InGaZnO₄ in the amorphous state, O atom (neighbours Ga at 1.88 Å (which has 4 O), Ga at 1.91 Å (4 O), Zn at 2.05 Å (4 O), Zn at 2.23 Å (4 O); 2.73 Å from the defect) at an O vacancy holding two H (charge 0; as two H on metals; the missing O was bonded to 2 Ga and 1 Zn; nearest metals Ga at 1.9 Å, Zn at 2.1 Å, Ga at 2.5 Å, Ga at 3.1 Å and Zn at 3.4 Å) by LAK on r2SCAN geometries (remark: such values missed their lab check; a learned potential made the glass) -> electric quadrupole coupling constant C_Q of the O-17 nucleus 3.84 MHz, asymmetry parameter of the nuclear quadrupole interaction 0.42